When tetragonal Li4Ti2SnSiO10 (P-4m2) is calculated with GGA-PBEsol, the energy of formation is -2.53 eV per atom.